Calculated properties

titanite-type CaGe$_{2}$O$_{5}$ (space group C2/c), $\mathrm{Si_{Ge}}$ (6-fold site), substitution level 1/8
functional: r²SCAN
energy of substitution: -2.89 eV

Ag$_{3}$PdSc$_{3}$O$_{8}$ (space group C2/m), $\mathrm{Cu_{Ag}}$ (site 2 of 2), substitution level 1/6
functional: LC-ωPBE
computed widest gap in the density of states around E$_{F}$: 7.265 eV
computed E$_{gap}$ (HOMO-LUMO): 7.265 eV

PtBa$_{4}$O$_{6}$ (space group R$\bar{3}$c), neutral $\mathrm{Ba_{i}}$, supercell size: 44 atoms, reference: pure elements
functional: LDA
remark: doubtful: it includes the strain energy of another functional's geometry
ΔE$_{f}$: 2.19 eV

YScPd4Sn2 (space group R-3m), Al substituting for Sn, 1 in 8
functional: GGA-PBEsol
N(E) within ~0.4 eV of E$_{F}$: 0.491 states/eV per atom